DFT results

compound & space group & functional & net magnetization [μ_B/atom] \\
\hline
Fe₃SSe₂ & P6₃/mmc & LDA & 1.19 \\